| formula | symmetry | case | functional | remark | result |
|---|---|---|---|---|---|
| MoNi3 | R-3m | - | DFT-LDA | - | total magnetic moment per atom 0.21 μ_B/atom |
| Ti4VPd3 | P4/mmm | - | r²SCAN | - | volume 15.3 Å^3/atom |
| AgTlSe | Pnma | - | GGA-PBEsol | - | modulus of rigidity (Hill average) 14.10 GPa; Young's modulus E in the Hill approximation 38.88 GPa; Poisson's ratio from the Hill-averaged bulk and shear moduli 0.379; aggregate compressional wave velocity V_P 2.796 km s⁻¹; transverse sound velocity v_t of the polycrystalline aggregate 1.234 km s⁻¹ |
| Hg5S3Te2 | I-4m2 | - | PET-MAD-S 1.6 (machine-learned potential) | - | B_0 47 GPa |
| Sn2P2Te5 | P-3m1 | - | DFT-LDA | - | B_0 50 GPa |
| VRu5 | Cmmm | cell parameters taken from VNi5 | GGA-PBEsol | - | lowest optical phonon frequency at Γ (imaginary shown as negative) 226.2 cm⁻¹ |
| SrCaCu2As2 | P-3m1 | - | r²SCAN | - | volume 21.0 Å^3/atom |
| Cu2TeS | Cmc21 | - | r²SCAN | - | volume 20.7 Å^3/atom |
| Sr2ZnSi | Amm2 | - | MS2 | - | heat of formation -0.27 eV per atom |
| AlGa3P2Sb2 | C2 | (100) plane strained biaxially by -3%, remaining dimensions unchanged | DFT-LDA | - | strain energy E_s 22.81 meV/atom; average in-plane stress (tensile positive) -5.552 GPa |
| CaIr2Al3 | P4/mmm | - | HISS | without LO-TO splitting | maximum zone-center phonon frequency (no LO-TO splitting) 435 cm⁻¹ |
| Mg2Cd4S5Se | Pmm2 | - | BEEF-vdW | doubtful | conduction-band effective mass 0.25 m0 |
| Ge5Si2C | Cmm2 | - | PET-OMat-S (machine-learned potential) | - | volume 19.4 Å^3/atom |
| In4Bi3SbS12 | Pm | - | PBEsol+D3 | doubtful: it includes the strain energy of another functional's geometry | alloy formation enthalpy from the Pnma parent compounds InSbS3 and InBiS3 0.955 meV/atom |
| MgHg6Se6Te | R3m | - | PET-OMat-S+D3(BJ) (machine-learned potential) | - | modulus of rigidity (Hill average) 12.60 GPa; Young's modulus E in the Hill approximation 34.62 GPa; second-order elastic constant C11 67.39 GPa; second-order elastic constant C12 36.97 GPa; second-order elastic constant C13 32.77 GPa; second-order elastic constant C33 72.47 GPa |
| BSi2As | I-42d | +1% (100) biaxial strain | Hartree-Fock | - | strain energy E_s 2.783 meV/atom; average in-plane stress (tensile positive) 2.616 GPa |